HISS predicts that a (110)-oriented film of PtZnIn (ca. 11 Å thick, outermost indium exchanged for tin) has a work function of 4.51 eV.
DFT (r2SCAN) gives a (1 1 0)-oriented monoclinic SrAg₃Ga₂ surface (C2/m) (thickness t = 4.1 Å) a work function of 3.63 eV.
hybrid DFT (HSE06) predicts that a (100) film of CaMgBi (about 9 Å thick (on the ordered crystal's own axes), with La for the outermost Ca) has a work function of 3.15 eV.
vdW-DF2 predicts that a (110)-oriented film of Pd₈Te (ca. 12 Å thick, outermost palladium exchanged for platinum) has a work function of 5.93 eV.
DFT-PBEsol gives a (101̄0)-oriented hexagonal MgScCu₂ surface (P6₃/mmc) (thickness t = 11.4 Å) a work function of 3.76 eV.
DFT (r2SCAN) gives a (0 0 1)-oriented monoclinic Mg₅Ga₂ surface (C2/c) (thickness t = 9.1 Å) a work function of 3.76 eV.
DFT (r2SCAN) predicts that the (110) surface of Sc3PdAg2 (P4/mmm) (9.4 Å film) has a work function of 3.54 eV.
EV93 predicts that a (112̄0)-oriented hexagonal Ti₂PBi surface (P6₃/mmc) (thickness t = 9.1 Å) has a work function of 3.72 eV.
hybrid DFT (HSE06) predicts that a (101̄0)-oriented film of GdLa₂O₃ (thickness t ≈ 9 Å (ordered-cell indices)) has a work function of 3.12 eV.
DFT-PBEsol predicts that a (112̄0)-oriented rhombohedral Co₂Pd₂Ni surface (R3m) (thickness t = 5.2 Å) has a work function of 4.75 eV.
vdW-DF-C09 gives a (1 1 0)-oriented tetragonal Mg₄ZnGa surface (P4/mmm) (thickness t = 9.2 Å) a work function of 3.41 eV.
DFT-PBEsol predicts that the (10-10) surface of Ba2Cu6P3 (P-62m) (13.3 Å film) has a work function of 2.63 eV.
DFT (LDA) predicts that a (1 1 0)-oriented orthorhombic K₂Pd₂CoS₄ surface (Fmmm) (thickness t = 10.5 Å) has a work function of 4.05 eV.
DFT-PBEsol predicts that a (1 0 0)-oriented monoclinic Pd₈SbTe₂ surface (C2/m) (thickness t = 21.4 Å) has a work function of 4.57 eV.
DFT-PBEsol predicts that the (100) surface of V2Mo5 (C2/m) (9.6 Å film) has a work function of 4.24 eV.
hybrid DFT (HSE06) predicts that a (112̄0)-oriented rhombohedral Pt₂NiAg surface (R3̄m) (thickness t = 4.1 Å) has a work function of 4.46 eV.
DFT-PBEsol predicts that a (0 0 1)-oriented tetragonal ZrCoGe surface (P4/nmm) (thickness t = 12.8 Å) has a work function of 3.13 eV.
vdW-DF3-opt1 predicts that a (0 0 1)-oriented monoclinic Rh₅NiIn₆ surface (P2/m) (thickness t = 13.7 Å) (remark: doubtful: the k-mesh, or the interpolation on it, may be too coarse) has a work function of 4.79 eV.
DFT (r2SCAN) gives a (1 1 0)-oriented tetragonal Sc₂RuZn₂ surface (I4/mmm) (thickness t = 6.8 Å) a work function of 4.15 eV.
DFT-PBEsol predicts that the (11-20) surface of SrZrPI (R3m) (6.0 Å film) has a work function of 2.59 eV.
DFT-PBEsol predicts that a (112̄0)-oriented trigonal Sc₃Zn₂Ga surface (P3̄m1) (thickness t = 7.0 Å) has a work function of 3.97 eV.
WC predicts that a (0 1 0)-oriented orthorhombic CaPtGa₂ surface (Cmcm) (thickness t = 15.1 Å) has a work function of 2.32 eV.
r²SCAN+SOC predicts that the (10-10) surface of ScPd2Sn (P63/mmc) (11.6 Å film) has a work function of 3.79 eV.
rev-vdW-DF2 gives a (1 0 0)-oriented monoclinic La₄GaSb surface (C2/c) (thickness t = 12.3 Å) a work function of 2.97 eV.
BEEF-vdW gives a (1 0 1)-oriented tetragonal Sc₃PtNi₂ surface (P4/mmm) (thickness t = 12.0 Å) a work function of 3.67 eV.
DFT-PBEsol predicts that a (112̄0)-oriented trigonal AgCuAl₄ surface (P3m1) (thickness t = 4.2 Å) (remark: doubtful: the cells may differ in a second way, such as a distortion that only some of them made, so their differences needn't come from the stated change) has a work function of 4.28 eV.
r²SCAN+SOC gives the (11-20) surface of La2Sc3 (R-3m) (3.4 Å film) a work function of 2.69 eV.
mBEEF predicts that a (1 0 0)-oriented monoclinic TiNbSi₄ surface (C2/m) (thickness t = 20.4 Å) has a work function of 4.38 eV.
DFT-PBEsol gives a (1 0 1)-oriented tetragonal Y₄ScS₄ surface (I4/m) (thickness t = 9.1 Å) a work function of 2.94 eV.
DFT (r2SCAN) gives the (001) surface of RuNiSi (Pnma) (10.4 Å film) a work function of 4.74 eV.
AM05 gives a (1 0 1)-oriented tetragonal Fe₃Co₄ surface (I4/mmm) (thickness t = 8.3 Å) a work function of 3.83 eV.
DFT-PBEsol predicts that a (1 1 0)-oriented cubic MgZrPtAg surface (F4̄3m) (thickness t = 7.0 Å) has a work function of 4.00 eV.